Simulation summary

PBEsol ΔSCF on r2SCAN+rVV10 geometries run on (1̄11) face of monoclinic-phase HfO₂ hydroxylated to 2.3 terminal and 2.3 bridging OH nm⁻² with 2.3 coadsorbed H₂O nm⁻², surface Hf atom (bonded to 6 O, and to Cl of the adsorbate; 2.0 Å below the adsorbate-free surface's top heavy atom) beside intact adsorbed HfCl4, surface coverage 0.76 nm⁻² (remark: its lab check passed, but had no case like this; its calibration, in a metal, may not carry over; a bond of the surface opens; less sure for a transition metal in a compound) finished: core-level Hf 4f7/2 binding energy (from the vacuum level of the adsorbate-free surface, calibrated to one measured line) = 20.81 eV